SCAN predicts that ZnCu2Pd2 (space group I4/mmm, tetragonal) (using the Pd2Au2Zn cell parameters) has a D(E) averaged from about 0.2 eV below to about 0.2 eV above EF of 0.306 states/eV per atom.